First-principles data

Task: estimate the SCAN result for Pb₄Si₄Ge₃C₅ (Imm2, #44) (remark: doubtful: it includes the strain energy of another functional's geometry).
Answer: energy of mixing from PbSiGe2 and PbSiC2 in the Amm2 structure 70.66 meV/atom